Computed values

Crystal, Symmetry, Theory, Result
Sc3WO6, R32, r²SCAN+U, enthalpy of formation -3.32 eV/atom
Ta3GaC2, P6_3/mmc, r2SCAN meta-GGA, D_calc 13.45 g cm⁻³; energy above the lowest-energy combination of other phases -7 meV atom⁻¹; E_coh 7.59 eV/atom; total density of states (TDOS) at EF 0.08 per eV per atom